DFT results

crystal & space group & case & theory & result \\
\hline
AuCuNiSr & Pm & +1% isotropic strain within the (100) plane & PET-OMat-S (machine-learned potential) & strain energy 1.209 meV per atom; mean biaxial stress (tension positive) 0.906 GPa \\
VZr$_2$HfN$_4$ & Cm & - & r2SCAN & formation enthalpy -1.76 eV/atom \\
ordered Hf$_2$Fe$_2$CuRhAl$_{0.5}$In$_{1.5}$ & Fmm2 & -1% isotropic strain within the (001) plane & HSE06 & computed VBM–CBM gap 0.00 eV \\
FeCo4Zn & C2/m & - & MACE-MPA-0 (machine-learned potential) & modulus of rigidity (Hill average) 65.11 GPa; Young's modulus (Voigt–Reuss–Hill average) 172.2 GPa; ν (Hill average) 0.322; v$_L$ (polycrystal) 5.404 km/s; isotropic aggregate V$_S$ 2.768 km/s; Debye temperature from elastic constants 407.5 K \\
Sn$_2$NiPd$_4$Ag & Amm2 & - & MACE-MPA-0 (machine-learned potential) & lowest ω$_{opt}$(Γ) (< 0 if imaginary) 34.37 cm⁻¹ \\
ordered HgSe$_{0.5}$Te$_{0.5}$ & C2 & - & SevenNet-l3i5+D3(BJ) (machine-learned potential) & V/N 32.2 A^3/atom \\
Ti3HfCN3 & P4/mmm & +4.5% uniaxial strain along [110], other dimensions held & OFR2 & computed VBM–CBM gap 0.00 eV \\
GeCSi6 & Cmm2 & - & r2SCAN & electronic density of states near the Fermi level (within about 0.2 eV) 0.030 states/eV per atom \\